| Crystal | Case | Theory | Remark | ¹¹⁵In NMR quadrupolar coupling parameter C_Q [MHz] |
|---|---|---|---|---|
| InGaZnO4 in the amorphous state | In atom (bonded to 5 O; 2.33 Å from the defect) at an O vacancy (charge +2; the missing O was bonded to 2 In, 1 Ga and 1 Zn; nearest metals In at 2.3 Å, In at 2.3 Å, Zn at 2.5 Å, Ga at 2.9 Å and Ga at 3.2 Å) | HSE06 on r²SCAN geometries | such values missed their lab check, which had only other elements; a learned potential made the glass | 97 |